Computed values

Calculations on monolayer HfNCl stacked on monolayer SiH with r²SCAN+rVV10 yield a binding energy Eb of 8.33 meV/Å², a vertical distance between the layers of 2.68 angstrom and an interface dipole barrier of -0.0357 eV.

With r²SCAN+rVV10, we obtain for monolayer BN stacked on monolayer CdI2 a binding energy Eb of 12.5 meV/Å², a vertical distance between the layers of 3.63 angstrom and an interface dipole barrier of -0.0927 eV.

Calculations on monolayer PtSeTe stacked on monolayer HfNBr with r²SCAN+rVV10 yield a binding energy Eb of 13.5 meV/Å², a vertical distance between the layers of 3.75 angstrom and an interface dipole barrier of 0.0983 eV.

Calculations on monolayer MoSeS stacked on monolayer WSTe with r²SCAN+rVV10 (remark: unreliable, as it has next to no gap) yield a binding energy Eb of 18.6 meV/Å², a vertical distance between the layers of 3.63 angstrom and an interface dipole barrier of 0.328 eV.

With r²SCAN+rVV10, we obtain for monolayer W0.25Mo0.75S2 stacked on monolayer MoS2 a binding energy Eb of 17.7 meV/Å², a vertical distance between the layers of 3.40 angstrom and an interface dipole barrier of 0.00284 eV.

With r²SCAN+rVV10, we obtain for monolayer CaI2 stacked on monolayer MoSi2N4 a binding energy Eb of 12.5 meV/Å², a vertical distance between the layers of 3.56 angstrom and an interface dipole barrier of 0.0283 eV.

With r²SCAN+rVV10, we obtain for monolayer GaS stacked on monolayer ZnPS3 a binding energy Eb of 13.3 meV/Å², a vertical distance between the layers of 3.51 angstrom and an interface dipole barrier of -0.0158 eV.

With r²SCAN+rVV10, we obtain for monolayer HfS2 stacked on monolayer GaS a binding energy Eb of 13.4 meV/Å², a vertical distance between the layers of 3.36 angstrom and an interface dipole barrier of 0.0690 eV.

Calculations on CaI2 on PtSTe with r²SCAN+rVV10 yield a binding energy Eb of 10.1 meV/Å², a vertical distance between the layers of 3.89 angstrom and an interface dipole barrier of -0.0887 eV.

Calculations on BiOCl on Bi2Te2S with r²SCAN+rVV10 yield a binding energy Eb of 12.0 meV/Å², a vertical distance between the layers of 3.48 angstrom and an interface dipole barrier of -0.0520 eV.

With r²SCAN+rVV10, we obtain for monolayer Mg(OH)2 stacked on monolayer Sb2Te3 a binding energy Eb of 13.0 meV/Å², a vertical distance between the layers of 2.56 angstrom and an interface dipole barrier of -0.211 eV.

Calculations on monolayer SrFI stacked on monolayer PtTeS with r²SCAN+rVV10 yield a binding energy Eb of 11.3 meV/Å², a vertical distance between the layers of 3.55 angstrom and an interface dipole barrier of -0.203 eV.

Calculations on monolayer WSi2N4 stacked on monolayer SnSe2 with r²SCAN+rVV10 (remark: unreliable, as it has next to no gap) yield a binding energy Eb of 16.1 meV/Å², a vertical distance between the layers of 3.42 angstrom and an interface dipole barrier of -0.133 eV.

With r²SCAN+rVV10, we obtain for monolayer WSeTe stacked on monolayer PbI2 a binding energy Eb of 11.9 meV/Å², a vertical distance between the layers of 3.85 angstrom and an interface dipole barrier of 0.0172 eV.

Calculations on monolayer LaOI stacked on monolayer WTeS with r²SCAN+rVV10 yield a binding energy Eb of 13.1 meV/Å², a vertical distance between the layers of 3.60 angstrom and an interface dipole barrier of -0.100 eV.

With r²SCAN+rVV10, we obtain for monolayer MoSi2N4 stacked on monolayer In2Se3-tet a binding energy Eb of 15.9 meV/Å², a vertical distance between the layers of 3.36 angstrom and an interface dipole barrier of -0.107 eV.

With r²SCAN+rVV10, we obtain for WS2 on WSi2N4 a binding energy Eb of 19.7 meV/Å², a vertical distance between the layers of 3.35 angstrom and an interface dipole barrier of 0.117 eV.

Calculations on monolayer LaOI stacked on monolayer SnS2 with r²SCAN+rVV10 yield a binding energy Eb of 10.7 meV/Å², a vertical distance between the layers of 3.60 angstrom and an interface dipole barrier of -0.0487 eV.

Calculations on monolayer SnSb2Te4 stacked on monolayer MoSe2 with r²SCAN+rVV10 yield a binding energy Eb of 15.8 meV/Å², a vertical distance between the layers of 3.60 angstrom and an interface dipole barrier of -0.0394 eV.

With r²SCAN+rVV10, we obtain for monolayer GeS stacked on monolayer ZrS3 a binding energy Eb of 16.6 meV/Å², a vertical distance between the layers of 3.29 angstrom and an interface dipole barrier of 0.0526 eV.

With r²SCAN+rVV10, we obtain for monolayer ZrS2 stacked on monolayer MoS2 a binding energy Eb of 15.6 meV/Å², a vertical distance between the layers of 3.31 angstrom and an interface dipole barrier of 0.0391 eV.

With r²SCAN+rVV10, we obtain for monolayer W0.75Mo0.25S2 stacked on monolayer PtS2 a binding energy Eb of 16.1 meV/Å², a vertical distance between the layers of 3.39 angstrom and an interface dipole barrier of -0.0189 eV.

With r²SCAN+rVV10, we obtain for monolayer arsenene stacked on monolayer PtTe2 a binding energy Eb of 12.9 meV/Å², a vertical distance between the layers of 3.71 angstrom and an interface dipole barrier of -0.0399 eV.

Calculations on monolayer antimonene stacked on monolayer MoTeSe with r²SCAN+rVV10 yield a binding energy Eb of 14.5 meV/Å², a vertical distance between the layers of 3.59 angstrom and an interface dipole barrier of -0.115 eV.